Simulation summary

[SCAN] YAlO3 (yttrium monoaluminate) (R32): shear modulus (Hill average) = 84.15 GPa, Young's modulus (Hill average) = 220.0 GPa, elastic constant C11 = 344.0 GPa, elastic constant C12 = 157.3 GPa, elastic constant C13 = 128.3 GPa
[rev-vdW-DF2] HfMnO2Br2 (Pmm2): largest spin moment on one atom = 4.350 μB